First-principles data

Calculations on calcium zinc oxysulfide in P6_3mc, hexagonal with DFT-PBEsol yield an energy of formation of -1.9 eV per atom.
Calculations on Al3CuPt2 in P4/mmm, tetragonal with optB86b-vdW yield a density of states within about 0.4 eV of the Fermi level of 0.287 states/eV per atom.